Calculated properties

| Compound | Symmetry | System | Theory | Remark | Result |
|---|---|---|---|---|---|
| β-pyrochlore Os₂RbO₆ | - | +1.5% uniaxial deformation along [001] | PET-MAD-S 1.6 (machine-learned potential) | - | E_strained − E_unstrained 1.749 meV per atom; stress along the uniaxial loading direction (positive for tension) 2.568 GPa |
| CrAgSeTe | R3m | (0001)-plane biaxial strain: +1.5% | MACE-MPA-0 (machine-learned potential) | - | E_strained − E_unstrained 2.538 meV per atom; mean in-plane normal stress in the tension-positive convention 0.963 GPa |
| PaOBr₃ | C2/m | +2.4% shear, axes [100] and [010] | rVV10 | - | E_strained − E_unstrained 0.295 meV per atom; shear stress component 0.132 GPa |
| Ti₂N₂ClBr | Pmm2 | (001)-plane biaxial strain: -1.5% | PBE+D3(BJ) | - | E_strained − E_unstrained 6.155 meV per atom; mean in-plane normal stress in the tension-positive convention -3.771 GPa |
| Ga4InN5 | R-3m | -0.5% biaxial strain in the (0001) plane | GFN1-xTB (tight binding) | - | E_strained − E_unstrained 0.378 meV per atom; mean in-plane normal stress in the tension-positive convention -1.092 GPa |
| Zn₅CdS₅Se | P3m1 | +2% (112̄0) biaxial strain, out-of-plane dimension fixed | Stillinger-Weber (force field) | - | E_strained − E_unstrained 8.996 meV per atom; mean in-plane normal stress in the tension-positive convention 3.233 GPa |
| wurtzite MgTe | P63mc | -3.6% biaxial strain in the (0001) plane | SevenNet-0+D3(BJ) (machine-learned potential) | - | E_strained − E_unstrained 17.30 meV per atom; mean in-plane normal stress in the tension-positive convention -2.564 GPa |
| InYN₂ | P4/nmm | (001)-plane biaxial strain: +1.5% | DFT (PBE) | - | E_strained − E_unstrained 4.542 meV per atom; mean in-plane normal stress in the tension-positive convention 3.370 GPa |
| Si₇C | Amm2 | (001)-plane biaxial strain: -3.6% | PET-OMat-S (machine-learned potential) | - | E_strained − E_unstrained 24.73 meV per atom; mean in-plane normal stress in the tension-positive convention -6.389 GPa |
| Sn₆CuAu₅ | P3̄m1 | (0001)-plane biaxial strain: -1.6% | DFT (r2SCAN) | doubtful | E_strained − E_unstrained 6.089 meV per atom |
| CuAgSe | P4/nmm | +1.5% uniaxial deformation along [110] | DFT (PBEsol) | - | E_strained − E_unstrained 0.275 meV per atom; stress along the uniaxial loading direction (positive for tension) 0.350 GPa |
| GaAgOS | Pmm2 | -3.6% (010) biaxial strain, out-of-plane dimension fixed | PET-MAD-S 1.6 (machine-learned potential) | - | E_strained − E_unstrained 32.97 meV per atom; mean in-plane normal stress in the tension-positive convention -9.142 GPa |